r2SCAN gives an O atom (neighbours Ga at 1.84 Å (which has 4 O), Ga at 1.92 Å (4 O), Ga at 1.93 Å (4 O); 2.0 Å from the defect) at an O vacancy holding one H (charge +1; as H on metal; the missing O was bonded to 3 Ga; nearest metals Ga at 1.9 Å, Ga at 2.0 Å, Ga at 2.3 Å, Ga at 3.4 Å and Ga at 3.4 Å) in amorphous Ga-Zn oxide (Ga:Zn = 5:1) (remark: not checked against measurements; a learned potential made the glass; without the cell's charged background, about 0.2 eV higher per unit of positive charge; with the core hole its sign may differ) an O 1s XPS binding energy shift (initial-state approximation) referenced to the mean of all O sites in the defect-free film of 0.61 eV and an initial-state oxygen 1s core-electron binding energy minus that of the same atom without the defect of 0.84 eV. r2SCAN gives an O atom (bonded to 4 In; 3.56 Å from the defect) at an O vacancy (charge 0; the missing O was bonded to 3 In and 1 Ga; nearest metals In at 1.5 Å, In at 2.4 Å, Ga at 2.5 Å, In at 2.6 Å and In at 2.8 Å) in amorphous indium gallium oxide with an atomic In:Ga ratio of 3:1 (remark: not checked against measurements; a learned potential made the glass; it may ionize in a larger cell; includes a lasting rearrangement of the glass; with the core hole its sign may differ) an O 1s XPS binding energy shift (initial-state approximation) referenced to the mean of all O sites in the defect-free film of 0.12 eV and an initial-state oxygen 1s core-electron binding energy minus that of the same atom without the defect of -0.12 eV. r²SCAN+rVV10 gives a ferroelectric Pca2_1 Hf0.5Zr0.5O2(001) film sandwiched between Mo(110) electrodes under short-circuit conditions (8 cation planes thick, ordered alloy, bcc Mo strained to fit the film, abrupt single-domain model, polarization counted from cubic fluorite, with 1/6 O removed for each outermost cation at its top interface, at the bottom electrode) (remark: this method missed its lab check; includes any change in the interface's bonding) a ΔΦ_B for electrons (P away from electrode − P toward electrode) of 0.07 eV and an effective charge-screening length l_eff of 0.006 Å. HSE06 predicts that a B-for-Si substitution next to a La-for-Hf substitution in zircon-type HfSiO4 (in its lowest form at each charge) (remark: the pair may not be bound; the supercell may bias an open shell's anisotropy; not checked against measurements) has a (-1/-2) charge transition level above the VBM at -1.5% hydrostatic volume change of 1.860 eV, a (-1/-2) charge transition level above the VBM at +1.5% hydrostatic volume change of 1.814 eV, a (-1/-2) charge transition level above the VBM at -2% biaxial strain in the (001) plane of 1.986 eV, a (-1/-2) charge transition level above the VBM at +2% biaxial strain in the (001) plane of 1.692 eV, a thermodynamic transition level (-1/-2) relative to the valence band maximum, uniaxial stress along [100] giving -1% strain, energetically preferred orientation of 1.873 eV and a thermodynamic transition level (-1/-2) relative to the valence band maximum, uniaxial stress along [100] giving +1% strain, energetically preferred orientation of 1.803 eV. HISS predicts that a C-for-Si substitution next to a Ge-for-Si substitution in β-Si3N4 (net spin 1 μB at charge -1 and 0 μB at charge -2) (remark: such values missed their lab check) has a Franck–Condon energy E_FC in final charge state -1, from the ground-state geometry of initial charge state -2 of 2.05 eV, a S_HR in charge state -1, from the geometry of charge state -2 of 36, an effective phonon frequency ħΩ for charge state -1 in the -1/-2 configuration coordinate diagram of 54 meV, a Franck–Condon energy E_FC in final charge state -2, from the ground-state geometry of initial charge state -1 of 1.59 eV, a S_HR in charge state -2, from the geometry of charge state -1 of 19 and an effective phonon frequency ħΩ for charge state -2 in the -1/-2 configuration coordinate diagram of 77 meV. optB88-vdW//rev-vdW-DF2 gives the reaction SiH2I2* → SiHI2* + H* on Ru/Si-terminated CsCl-type RuSi(110) precovered with 14.4 Si per nm² (0.97 nm² cell) (remark: not checked against measurements; the surface itself rearranges) a reaction energy relative to isolated adsorbed species, without coadsorbate interactions of -0.74 eV. HISS predicts that F interstitial near the amorphous SiO2/amorphous InGaZnO4 interface (1.7 Å into the amorphous InGaZnO4 from interface 2, bonded to 1 Ga + 1 Zn at charge +1, bonded to 1 In + 1 Zn at charge -1) (remark: one site in one model; shallow levels aren't counted; includes a wider rearrangement of the stack; the defect moves or rebonds away from this site; its depth differs with its charge) has a stable charge state at the VBM of amorphous InGaZnO4 of 1 e and an equilibrium defect charge in the n-type limit, E_F = E_C of amorphous InGaZnO4 of -1 e. rev-vdW-DF2 gives an ordered monolayer of the thiol C4H10S (R-SH → RS* + ½ H2, R = butyl) on bare Ti(0001) substrate (3.85 molecules per nm², 2 per cell) (remark: not checked against measurements; r2SCAN+rVV10's magnetism here may be an artefact) a bare-surface work function Φ_0 of 4.58 eV. r²SCAN ΔSCF gives an In atom (with a share of the trapped electrons; neighbours O at 2.08, 2.12 and 2.13 Å; nearest metal Ga at 2.65 Å; 2.03 Å from the defect) at an O vacancy holding one H (charge -1; as H on metal; the missing O was bonded to 1 In, 1 Ga and 1 Zn; nearest metals Ga at 1.5 Å, Zn at 1.9 Å, In at 2.0 Å, Zn at 3.4 Å and Zn at 3.7 Å) in amorphous indium gallium zinc oxide with an atomic ratio of In:Ga:Zn = 2:1:2 (remark: not checked against measurements; a learned potential made the glass; it may ionize in a larger cell; metals trap two of the electrons, and in HSE06 such forms are almost never as stable as charge +1; without the cell's charged background, about 0.2 eV higher per unit of positive charge) a ΔBE(In 3d) relative to the In mean in the defect-free film of -0.82 eV. r²SCAN+rVV10 predicts that the reaction Sn(NMe2)4 → Sn(NMe2)3* + NMe2* (dissociative adsorption) on bare HfO2(-111) in the monoclinic phase (1.31 nm² cell) (remark: not checked against measurements) has a reactant adsorption energy (negative if bound) of -3.48 eV, an overall reaction energy, from the separated reactants to the product of -2.96 eV and a reaction energy ΔE, separated reactants → product, at the most favorable site found of -3.73 eV. HISS predicts that substitutional nitrogen (N_O) with additional hydrogen near the a-Al2O3/a-InGaZnO4 heterointerface (0.2 Å into the amorphous InGaZnO4 from interface 1) (remark: one site in one model; the passivant doesn't stay bonded at the defect; includes a wider rearrangement of the stack; an unsure charge correction; its depth differs with its charge; the same calculation in HSE06 missed its lab check) has an E_t − E_v (+6/+5), a-InGaZnO4 of 2.21 eV. rev-vdW-DF2 predicts that adsorbed CH2CO on Rh(100) has a minimum bond length from adsorbed-species carbon to surface rhodium of 2.01 Å, a minimum bond length from adsorbed-species oxygen to surface rhodium of 2.12 Å, a d_max(C-H) within the adsorbate of 1.10 Å, a C–C bond distance in the adsorbate of 1.43 Å and a C–O bond length in the adsorbate of 1.34 Å. r²SCAN molecular dynamics predicts that a primary N recoil in Si2N2O (sinoite structure, axes c < b < a, bonded to 3 Si, 200-atom cell at 0 K, kicked about 3° off the line of one of its bonds, towards that neighbour, 3° from pointing at a bonded neighbour, 167° from the c axis, on a line that passes 0.1 Å from the Si atom 1.7 Å ahead) has a maximum displacement of the primary knock-on atom after a recoil of 11.9 eV of 0.60 Å, a maximum displacement of the primary knock-on atom after a recoil of 14.3 eV of 0.70 Å, a maximum displacement of the primary knock-on atom after a recoil of 17.2 eV of 0.87 Å, a maximum displacement of the primary knock-on atom after a recoil of 20.6 eV of 1.03 Å, a maximum displacement of the primary knock-on atom after a recoil of 24.8 eV of 1.09 Å and a maximum displacement of the primary knock-on atom after a recoil of 29.7 eV of 1.23 Å. ωB97M-V/C-PCM//B3LYP-D4 predicts that the aqueous cleavage of the Si-O bond of Si(SiH3)3-OH (a cluster model of silicon) by F⁻ (3 further explicit waters, etchant at 1 mol/L, associative path) (remark: this method missed its lab check; in ωB97M-V/SMD it lies below a neighboring minimum, so is no barrier from that side) has a free energy at 25 °C of the transition state TS2 for Si–O cleavage with 2-fold H transfer relative to the reactants at infinite separation of 77.1 kJ/mol. r²SCAN molecular dynamics predicts that the recoil ejection of N from the surface of N-modified Mo(110) (3.6 N nm⁻² added to the bare surface) (kick along the outward normal to the N atom, which has 3 N-Mo bonds to the surface and is outermost, 0.84 nm² cell at 0 K, one trajectory after a recoil of 7.295 eV) has a rise in potential energy 5.59 fs into the simulation of 1.78 eV, a rise in potential energy 12.78 fs into the simulation of 4.72 eV, a rise in potential energy 24.02 fs into the simulation of 6.16 eV, a rise in potential energy 40.22 fs into the simulation of 6.65 eV and a rise in potential energy 59.87 fs into the simulation of 6.82 eV. PBE0-D3(BJ)//ωB97X-D3(BJ) gives the gas-phase ion-pair formation e⁻ + CrO2H(NMe2) → CrO2H⁻ + NMe2⁺ (rearranged) + e⁻ (remark: not checked against measurements; the double hybrid and the other functionals disagree) a 0 K thermochemical threshold energy of 5.90 eV. r²SCAN with half a core hole predicts that an O atom (neighbours Zn at 1.96 Å (which has 4 O), In at 2.07 Å (5 O), In at 2.16 Å (5 O), In at 2.37 Å (6 O)) in amorphous indium gallium zinc oxide with an atomic ratio of In:Ga:Zn = 2:1:3 (defect-free, quenched sample 6, 1 eV broadening, energy scale calibrated to ZnO's measured peak) (remark: not checked against measurements; a learned potential made the glass) has a maximum cross-section σ_max of the 1st of 3 O K-edge absorption peaks of 0.89 Mb, a σ_peak (O K-edge, 2nd of 3 peaks) of 0.81 Mb and an O K-edge NEXAFS cross section at the 3rd of 3 maxima of 0.97 Mb. r2SCAN predicts that an O vacancy with one H 3.9 Å away (charge 0; as H on metal; the missing O was bonded to 1 In, 2 Ga and 1 Zn; the metals nearest to the vacant site are In at 2.0 Å, Zn at 2.3 Å, Zn at 2.4 Å, In at 2.6 Å and Zn at 3.5 Å) in reduced-density amorphous InGaZnO4 (ρ = 5.24 g cm⁻³) (remark: not checked against measurements; a learned potential made the glass; it may ionize in a larger cell; this form is never the stable one in HSE06) has an rms width of the whole ESR spectrum from In, Ga and H hyperfine coupling of 337.0 mT, a standard deviation of the complete electron paramagnetic resonance line shape from hyperfine coupling to all indium, gallium and hydrogen nuclei but the single largest contributor of 64.8 mT and a spin participation number divided by the number of atoms in the cell (N ≈ 170) of 0.063. r2SCAN gives an In atom (bonded to 6 O at 2.10 to 2.33 Å) in amorphous In-Zn oxide (In:Zn = 5:1) (defect-free, quenched sample 7) (remark: such values missed their lab check, which had only other elements; a learned potential made the glass) a ¹¹⁵In C_Q of -165 MHz and a η (EFG) of 0.38. r2SCAN predicts that an O atom (bonded to 2 In and 2 Ga; 3.45 Å from the defect) at interstitial H (charge -1; as a hydroxyl; nearest metals In at 2.5 Å, In at 2.5 Å, In at 2.6 Å, In at 2.8 Å and Ga at 3.0 Å) in amorphous indium gallium oxide with an atomic In:Ga ratio of 1:1 (remark: not checked against measurements; a learned potential made the glass; metals trap two of the electrons, and in HSE06 such forms are almost never as stable as charge +1; includes a lasting rearrangement of the glass; without the cell's charged background, about 0.2 eV higher per unit of positive charge; with the core hole its sign may differ) has an O 1s XPS binding energy shift (initial-state approximation) referenced to the mean of all O sites in the defect-free film of 0.13 eV and an initial-state oxygen 1s core-electron binding energy minus that of the same atom without the defect of 0.03 eV. HSE06 on r²SCAN geometries predicts that an O atom (bonded to 4 In at 2.14 to 2.24 Å) in amorphous indium gallium zinc oxide with an atomic ratio of In:Ga:Zn = 3:1:1 (defect-free, quenched sample 6) (remark: such values missed their lab check; a learned potential made the glass) has a ¹⁷O quadrupolar coupling constant C_Q of -1.78 MHz. r2SCAN predicts that a Pt interstitial defect in Al7BN8 (Cm, #8) (an ordered alloy) has a net atomic charge of Pt from Bader analysis, defect charge state +4 of 0.90 e, a net atomic charge of Pt from Bader analysis, defect charge state +2 of 0.09 e, a net atomic charge of Pt from Bader analysis, defect charge state +1 of -0.21 e, a net atomic charge of Pt from Bader analysis, defect charge state 0 of -0.62 e and a net atomic charge of Pt from Bader analysis, defect charge state -2 of -1.57 e. PW6B95-D3(BJ)//ωB97X-D3(BJ) gives the gas-phase reaction of Ti(CH3)Cl3 with HN(CH3)2 to form Ti(N(CH3)2)(CH3)Cl2 by proton transfer and HCl elimination (remark: the same calculation in ωB97M-V missed its lab check on activation energies) an activation enthalpy ΔH‡ at 298 K for the singlet pathway from isolated reactants of 55.0 kJ/mol. RPBE gives diffusion of the interstitial N along the (101)[010] symmetric tilt grain boundary in θ-CuAl2 (remark: not checked against measurements; a lower structure of the clean boundary exists) a barrier height for diffusive migration along [010] of 2.34 eV, a barrier height for diffusive migration along [-101] of 2.34 eV, an excess migration barrier over bulk for the easiest direction of 0.84 eV and a migration barrier in the easiest direction minus the bulk's, plus the segregation energy of 0.39 eV.